Crystal & Space group & Method & Theoretical VBM–CBM gap [eV] \\
\hline
K2BaPb2Te4 & C2/m & AM05 & 0.7 \\